{"formula": "lanthanum nickel phosphide (La2Ni4P3)", "sg": "I-4m2", "case": "La_i^× defect, 36 atoms/cell", "xc": "HSE06", "density of states within about 0.4 eV of the Fermi level [states/eV per atom]": 0.246}
{"formula": "CaMg2Zn9 intermetallic", "sg": "C2/m", "case": "Ca_Mg^× defect, 36 atoms/cell", "xc": "BEEF-vdW", "density of states within about 0.4 eV of the Fermi level [states/eV per atom]": 0.301}